Q: What does r²SCAN give for triclinic ordered Hf0.875Zr0.125O2(11-3) surface (P-1)?
A: The ionization potential is 6.84 eV.

Task: estimate the r2SCAN+rVV10 result for the (0001) surface of YInTe2 (R-3m).
Answer: ionization potential 3.88 eV

Q: What does r2SCAN+rVV10 give for triclinic Hg2P2O7·2H2O(110) surface (P-1)?
A: The ionization potential is 7.46 eV.

Q: What does r²SCAN give for the (100) surface of Si2BP (I212121)?
A: The ionization potential is 5.24 eV.